DFT results

Within WC, tungsten substituting for tantalum in BTaO4 (I41/amd) (1-in-6 replacement) is found to have a total spin magnetic moment of the cell of 1 μ_B and a maximum local spin moment of 0.667 μ_B.
Within rSCAN, a neutral vacancy (site 2 of 3) in open-framework Si (Si24) (supercell size: 36 atoms) (remark: doubtful) is found to have a total spin magnetic moment of the cell of 2 μ_B.
A neutral hydrogen interstitial defect in CaF2 (I4/mmm) (24-atom supercell at +1.5% (001) epitaxial strain) was studied in DFT-PBEsol, where its total spin magnetic moment of the cell equals 1 μ_B and its maximum local spin moment equals 0.354 μ_B.
A neutral bromine monovacancy in Cs3RbBr2I2 (R-3m) (supercell size: 32 atoms) was studied in DFT (LDA) (remark: doubtful: the moment doesn't fit the electron count, so bands are partly filled on this k-mesh), where its total spin magnetic moment of the cell equals 0.559 μ_B and its maximum local spin moment equals 0.071 μ_B.
Within DFT (LDA), bismuth substituting for zinc in monoclinic ZnWO4 (1-in-4 replacement) is found to have a total spin magnetic moment of the cell of 0.902 μ_B and a maximum local spin moment of 0.205 μ_B.
Within DFT-PBE, C substituting for O in Co3O4 (Fd-3m) (12.5% C) (remark: doubtful: the moment doesn't fit the electron count, so bands are partly filled on this k-mesh) is found to have a total spin magnetic moment of the cell of 5.884 μ_B and a maximum local spin moment of 2.407 μ_B.
A neutral Sn vacancy (4-fold site) in spinel Sn3N4 (Fd-3m) (28-atom cell) was studied in WC, where its total spin magnetic moment of the cell equals 4 μ_B and its maximum local spin moment equals 0.763 μ_B.
A neutral magnesium monovacancy in a sheet of MgI2 (supercell size: 36 atoms) was studied in DFT (r2SCAN), where its total spin magnetic moment of the cell equals 2 μ_B and its maximum local spin moment equals 0.153 μ_B.
Within DFT-PBEsol, a neutral C vacancy (site 2 of 5) in SnSi4C5 (R3m) (40-atom cell) (remark: doubtful: the moment doesn't fit the electron count, so bands are partly filled on this k-mesh) is found to have a total spin magnetic moment of the cell of 1.127 μ_B and a maximum local spin moment of 0.174 μ_B.
Within PBE+D3(BJ), cadmium substituting for gallium (site 1 of 3) in InGa3Se3S (P3m1) (doped with 16.7% cadmium) (remark: doubtful) is found to have a total spin magnetic moment of the cell of 0.156 μ_B and a maximum local spin moment of 0.086 μ_B.
Within rev-vdW-DF2, beryllium substituting for boron (site 1 of 2) in BN (P-6m2) (1-in-18 replacement) (remark: doubtful) is found to have a total spin magnetic moment of the cell of 0.362 μ_B and a maximum local spin moment of 0.028 μ_B.
Within DFT-PBEsol, a neutral nitrogen monovacancy (site 5 of 8) in Hf2ZrSn3N8 (P1) (supercell size: 28 atoms) (remark: doubtful) is found to have a total spin magnetic moment of the cell of 0.186 μ_B and a maximum local spin moment of 0.018 μ_B.
Copper substituting for cobalt in rutile-type CoF2 (1-in-8 replacement) was studied in DFT-PBE (remark: doubtful: the moment doesn't fit the electron count, so bands are partly filled on this k-mesh), where its total spin magnetic moment of the cell equals 2.492 μ_B and its maximum local spin moment equals 2.631 μ_B.
Bismuth substituting for molybdenum (next to 2 Se and 4 Te) in MoSeTe (Pmma) (1-in-8 replacement) was studied in r2SCAN+rVV10 (remark: doubtful: the moment doesn't fit the electron count, so bands are partly filled on this k-mesh), where its total spin magnetic moment of the cell equals 0.555 μ_B and its maximum local spin moment equals 0.076 μ_B.
A neutral Zr vacancy in a sheet of HfZrO3Te (24-atom cell) was studied in WC (remark: doubtful), where its total spin magnetic moment of the cell equals 0.444 μ_B and its maximum local spin moment equals 0.052 μ_B.
Within DFT-PBE, a neutral hafnium monovacancy (7-fold site) in CdHfO3 (Cm) (supercell size: 30 atoms) (remark: doubtful) is found to have a total spin magnetic moment of the cell of 2 μ_B and a maximum local spin moment of 0.409 μ_B.